First-principles data

According to LAK on r2SCAN geometries, an O atom (bonded to 1 In, 1 Ga and 2 Zn; 3.20 Å from the defect) at interstitial H (charge +1; as a hydroxyl; nearest metals Ga at 2.4 Å, Ga at 2.6 Å, Zn at 2.6 Å, Zn at 2.9 Å and Ga at 3.0 Å) in a-InGaZnO4 at a low density of 5.53 g/cm³ (remark: such values missed their lab check; a learned potential made the glass) has a ¹⁷O NMR quadrupolar coupling parameter C_Q of 2.36 MHz.